ωB97M-V/SMD//B3LYP-D4 with no outer waters run on [Ta(C4H4O5)(OH)3(H2O)] in aqueous solution, distorted octahedral, singlet, ligand bound by 1 alcohol O and 1 carboxyl O, protonated at carboxyl O; ligand, in any protonation state: L-malate finished: Wiberg bond order from Ta to the ligand's alcohol O = 0.83, Wiberg bond index (WBI) for Ta–O(carboxyl) = 0.48, min. Ta–O(hydroxo) Wiberg bond order (WBO) = 0.90, greatest Wiberg bond index from Ta to a hydroxido ligand = 0.97, Wiberg index of the tantalum–water bond = 0.28
ωB97M-V/SMD//B3LYP-D4 with no outer waters run on aqueous [Ta(C2H2O3)(OH)3(H2O)], distorted octahedral, singlet, ligand bound by 1 alcohol O and 1 carboxyl O; ligand, in any protonation state: glycolate finished: Wiberg bond order from Ta to the ligand's alcohol O = 0.85, Wiberg bond index (WBI) for Ta–O(carboxyl) = 0.48, min. Ta–O(hydroxo) Wiberg bond order (WBO) = 0.92, greatest Wiberg bond index from Ta to a hydroxido ligand = 0.97, Wiberg index of the tantalum–water bond = 0.28
ωB97M-V/SMD//B3LYP-D4 with no outer waters run on aqueous [Ta(C4H3O6)(OH)3]⁻, distorted octahedral, singlet, ligand bound by 1 alcohol O and 2 carboxyl O, protonated at alcohol O; ligand, in any protonation state: L-tartrate finished: Wiberg bond order from Ta to the ligand's alcohol O = 0.77, minimum WBI of the Ta–O bonds to the ligand's carboxyl donor atoms = 0.41, Ta–O(ligand carboxyl) Wiberg bond order (max.) = 0.45, min. Ta–O(hydroxo) Wiberg bond order (WBO) = 0.91, greatest Wiberg bond index from Ta to a hydroxido ligand = 0.94